formula & symmetry & system & theory & remark & result \\
\hline
Si(100)-2×1 with both atoms of every dimer capped by a single H & - & reaction Si-H* + HfBr4 → Si-HfBr3* + HBr (ligand exchange on a hydrogen-ended surface), 1.18 nm² surface cell & ωB97M-V//r2SCAN+rVV10 & not checked against measurements & ΔE$_{ads}$ before reaction (negative if bound) -0.60 eV; E(separated products) − E(separated reactants) 1.33 eV; product-complex energy relative to the separated reactants (products adsorbed, not yet desorbed) 0.97 eV; desorption energy of the gaseous product 0.37 eV \\
bulk InAs (F-43m) in which 3.12% of the arsenic sites are occupied by bismuth (impurity density 5.6×10²⁰ cm⁻³) & - & periodically arranged neutral impurities, cell dimensions from r2SCAN+rVV10 for the undoped crystal, no spin-orbit interaction & LAK on r2SCAN geometries & not checked against measurements & M$_{rms}$·V$_{cell}$ for dopant scattering of electrons (q = 0.90 Å⁻¹, states 1.27 eV from E$_{c}$) 57 eV Å³ \\
amorphous Ga-Zn-O with Ga:Zn = 1:2 & - & Ga atom (neighbours O at 1.83, 1.85, 1.87 and 1.87 Å; nearest metal Zn at 2.82 Å; 4.46 Å from the defect) at an O vacancy (charge +1; the missing O was bonded to 1 Ga and 3 Zn; nearest metals Ga at 1.6 Å, Zn at 2.0 Å, Zn at 2.2 Å, Zn at 2.3 Å and Zn at 3.2 Å) & HSE06 on r2SCAN geometries & a learned potential made the glass; this form is never the stable one in HSE06 & l = 0 component of the spin population in the atom's PAW augmentation sphere 0.004 electrons; p-orbital spin population in the atom's PAW sphere 0.004 electrons; d-projected spin population within the atomic PAW sphere 0.001 electrons \\
the fourth transition state in the aqueous cleavage of the Si-N bond of Si(CH3)(NH2)2-NHSiH3 (a cluster model of SiCN) by acid hydrolysis with H3O⁺ & - & 3 further explicit waters, etchant at 1 mol/L, associative path; at this point: Si-N breaks & ωB97M-V/SMD//B3LYP-D4 & - & WBI of the Si–N bond to the leaving group 0.15; intrinsic atomic orbital partial charge on the central silicon atom 1.72 e; q$_{IAO}$(leaving N) -0.99 e \\
the gas-phase dissociative ionization e⁻ + InBr2 → InBr + Br⁺ + 2 e⁻ & - & - & r2SCAN-D4//ωB97X-D3(BJ) & not checked against measurements & thermochemical reaction threshold ΔE(0 K) 13.48 eV \\
vitreous La$_{2}$Si$_{2}$O$_{7}$ & - & reaction Si-O + H2O → Si-OH + H-O of one molecule with one Si-O bond, for one 1.61 Å Si–O bond chosen for a low-energy transition state, attacked Si bonded to 4 O, leaving O bonded to 1 Si and 2 La at 115° and 144° to that bond & rev-vdW-DF2 on r2SCAN+rVV10 geometries & barely checked against measurements; a learned potential made the glass; other bonds change too; probably about 0.2 eV too low, to judge by coupled cluster on molecules; the search is unsure in glasses with a metal; the highest of 2 saddles; includes the molecule's move from another atom, where it may react more easily; the attacked bond doesn't fully break & activation energy relative to the molecule's lowest-energy state next to the bond 0.43 eV \\
low quartz (silicon(IV) oxide) & - & Mg$_\text{Si}$–F$_\text{O}$ complex, charge -1, atom: F with 1 Si at 1.61 Å and 1 Mg at 2.04 Å, part of the defect & HSE06 ΔSCF on r2SCAN geometries & such values missed their lab check, which had only other elements & F 1s core-level binding energy shift relative to substitutional F on the O site in charge state +1 -3.31 eV \\
Zr-alloyed BaTiO$_{3}$ perovskite with 2 Zr on the Ti sublattice per 8 formula units & - & one quasi-random cell, stress-free, space group Cm, pseudocubic axes a ≤ b ≤ c, single domain at 0 K and fixed strain & PBEsol & the same calculation in r2SCAN+rVV10 missed its lab check; the cell is polar, so this may be a frozen ferroelectric's response & smallest eigenvalue of the static dielectric tensor 26.8; intermediate principal value of the static permittivity tensor 50.6; max. principal static k-value 55.6 \\
elementary step H$_{2}$* + F* → HF* + H* on Ti$_{5}$Si$_{3}$(0001) with mixed Si/Ti termination & - & - & RPBE//rev-vdW-DF2 & the program warned about an electronic state; its magnetic state may differ from rev-vdW-DF2's; a much lower path may exist & transition-state energy relative to the separately adsorbed reactants 2.52 eV \\
substitutional Ge impurity at a lattice site 0.7 Å beneath the (111) surface of Mo & - & - & rev-vdW-DF2 & - & z(Ge) − z(top atoms of clean surface) -0.55 Å; off-site displacement of Ge 0.18 Å; nearest Ge–Mo separation 2.68 Å; Bader charge of the germanium atom -0.55 e; maximum displacement of the host atoms 0.07 Å \\
elemental rhodium & Fm-3m & equitriaxial tensile stress state & r2SCAN & run without spin, though a magnetic state lies lower at the highest stress; past the first instability in r2SCAN & volumetric strain at 10% mean normal strain 33.1 %; volumetric strain at 12% mean normal strain 40.5 %; volumetric strain at 14% mean normal strain 48.2 %; volumetric strain at 16% mean normal strain 56.1 %; volumetric strain at 18% mean normal strain 64.3 % \\
(01-12)-oriented InF$_{3}$ surface & - & reaction In(OCH3)3* → In vacancy + In(OCH3)3(g) at a top In atom (originally bonded to 6 F), 1.17 nm² surface cell & rev-vdW-DF2//r2SCAN+rVV10 & not checked against measurements & etch product desorption energy 4.70 eV \\
H-loss channel forming MoH$_{2}$⁻ in DEA to gaseous MoH$_{3}$ & - & - & PBE0-D3(BJ)//ωB97X-D3(BJ) & not checked against measurements & thermochemical reaction threshold ΔE(0 K) 1.34 eV \\
an extra Cu atom in organosilicate glass (SiCOH) with one methyl group to each Si & - & charge -1, mean over cells' lowest sites & r2SCAN & this method missed its lab check; the glass is a bond-switching model & nearest-neighbor distance of Cu 1.65 Å \\
gas-phase dissociative electron attachment e⁻ + CuCp(PH3) → Cu(PH3) + Cp⁻ & - & - & B2GP-PLYP-D3(BJ)//ωB97X-D3(BJ) & not checked against measurements & thermochemical reaction threshold ΔE(0 K) 1.98 eV \\
gaseous MoO2(acac) & - & name: (acetylacetonato)dioxomolybdenum & binary-encounter-Bethe (BEB) theory on Hartree-Fock orbitals with an ωB97M-V threshold & not checked against measurements; Hartree-Fock's electronic state may differ from DFT's & electron-impact total ionization cross section (TICS) at 50 eV 16.8 Å²; electron-impact total ionization cross section (TICS) at 70 eV 18.7 Å²; electron-impact total ionization cross section (TICS) at 100 eV 19.0 Å²; electron-impact total ionization cross section (TICS) at 200 eV 16.1 Å²; electron-impact total ionization cross section (TICS) at 500 eV 9.91 Å²; electron-impact total ionization cross section (TICS) at 1000 eV 6.13 Å² \\
dissociation step *CH$_{2}$C → *CH$_{2}$ + *C on the Al-terminated (110) facet of Al$_{3}$Ta & - & - & rev-vdW-DF2 & this method missed its lab check & reaction barrier measured from the adsorbed reactant 1.84 eV \\
carbon solute at the Σ5 (210)[001] coincidence-site-lattice symmetric tilt boundary in bcc niobium & - & area per solute atom of 0.98 nm² & r2SCAN & only its sign was checked against measurements & Δ(2γ_int) per solute atom in the Rice-Wang model, solute at its most stable site on either fracture surface (negative = embrittling) 0.49 eV; solute-induced change in work of separation, with the solute at its most stable site on either fracture surface 0.08 J/m² \\
bare (111) face of copper & - & reaction SiH2(NEt2)2 → C8H21N2Si* + H* (by C-H scission; SiH2(NEt2)2 = bis(diethylamino)silane), 1.48 nm² surface unit cell, gas-phase pressure of 10 Pa & transition-state theory on rev-vdW-DF2//r2SCAN+rVV10 & this method missed its lab check on sticking probabilities; with estimated vibrations & log10(k/s⁻¹) from the adsorbed state at 250 °C 5.3 \\
the gas-phase dissociative electron attachment e⁻ + Ta(NH2) → Ta + NH2⁻ & - & - & ωB97M-V//ωB97X-D3(BJ) & not checked against measurements; an atom's spin-orbit lowering may be too small & thermochemical reaction threshold ΔE(0 K) 3.18 eV \\
CH$_{2}$CCH$_{2}$* → CH$_{2}$CCH* + H* step on the Si-terminated RhSi(011) slab (MnP prototype, axes b < a < c) & - & - & optB88-vdW//rev-vdW-DF2 & not checked against measurements & ΔE$_{r}$ (each adsorbed species calculated separately) 0.42 eV \\
asymmetric 46.4° grain boundary (12 -11 5)/(16 -3 -5) (Σ29) in fcc Ir & - & - & PBEsol & not checked against measurements & γ$_{GB}$ 2.07 J/m² \\
ordered Hf$_{0.5}$Zr$_{0.5}$O$_{2}$ & Pc & W$_\text{Hf}$ center, ordered alloy, lowest-energy configuration for each charge state & DD-r2SCAN & the supercell may bias an open shell's anisotropy; not checked against measurements & dE_f/dε for biaxial strain in the (001) plane, tension positive, q = 0 47 meV/%; strain coefficient of the formation energy for uniaxial stress along [100], tension positive, charge state q = 0 21 meV/% \\
the gas-phase reaction Si(NMe2)(OiPr)3 → Si(OiPr)3 + NMe2 & - & - & ωB97M(2)//PBE0-D3(BJ) & not checked against measurements & BDE_298 437.7 kJ/mol \\